Computed values

Co_{i} in trigonal tellurium was studied in r²SCAN+rVV10, where its nearest-neighbor Co-Te distance (charge state +1) equals 2.55 Å and its nearest-neighbor Co-Te distance (charge state 0) equals 2.49 Å.